According to rev-vdW-DF2, the reaction cyclo[CH2CH2CH2CH2CH2]* → cyclo[CH2CH2CH2CH2CH]* + H* on Rh(100) has a length of the breaking C-H bond in the transition state of 1.56 Å, a transition-state imaginary-mode wavenumber with immobile slab atoms, sign dropped of 680 cm-1, a net adsorbate charge at the transition state from Bader analysis of 0.00 e and a zero-point energy contribution to the forward activation barrier of -0.13 eV. According to rev-vdW-DF2, the elementary step (CH3)2NNH2* ⟶ CH3N(CH2)NH2* + H* on a Ru(0001) surface precovered with 1,5-cyclooctadiene at 1.3 nm⁻² (1.59 nm² cell, cod: 1,5-cyclooctadiene) has a length of the breaking C-H bond in the transition state of 1.45 Å, a transition-state imaginary-mode wavenumber with immobile slab atoms, sign dropped of 954 cm-1, a net adsorbate charge at the transition state from Bader analysis of -0.05 e and a zero-point energy contribution to the forward activation barrier of -0.16 eV.